DFT results

Q: What does r2SCAN+U give for the (0 0 1) surface plane of TiO2 (titanium dioxide) [I4/mmm] (on: cation)?
A: The E_ads(H2O) on a metal or metalloid ion is -0.66 eV, the E_ads(NH3) on a metal or metalloid ion is -0.88 eV and the adsorption energy difference (H2O minus NH3) at a metal or metalloid cation site is 0.22 eV.